Computed values

We ran DFT-PBEsol on Na2ReF6 [P-3m1] and found that its density is 4.986 g/cc, its average nearest-neighbor distance is 2.063 Å, its a-axis lattice constant is 5.662 Å, its lattice parameter c is 4.153 Å and its average distance from the Na site to its 12 nearest neighbors is 2.732 Å. We ran BEEF-vdW on orthorhombic K2SnHfSe4 [Imma] (remark: doubtful: it includes the strain energy of another functional's geometry) and found that its energy relative to the P2/m ordering with 46% unlike pairs is 15.91 meV atom⁻¹. We ran SevenNet-0 (machine-learned potential) on monoclinic Pb6CdSnSe8 [P2/m] and found that its V/N is 28.9 Å^3/atom. When trigonal Ti4W5 [P-3m1] is calculated with DFT-r2SCAN, the heat of formation is 0.04 eV atom⁻¹. When CsRbLi2SiO4 [P-1] is calculated with DFT-r2SCAN, the heat of formation is -2.43 eV atom⁻¹. When orthorhombic MgV2O5 [Cmcm] (-2.4% uniaxial strain along [001]) is calculated with DFT-PBEsol, the calculated bandgap energy is 0.57 eV. We ran DFT-HSE06 on orthorhombic SrSnO3 [Imma] and found that its longest Sn bond length in the first coordination shell is 2.056 Å. When orthorhombic MnGa2SbO8 [Cmmm] is calculated with PET-OMat-S (machine-learned potential) (remark: without LO-TO splitting), the highest Γ-point phonon frequency is 744 cm^-1.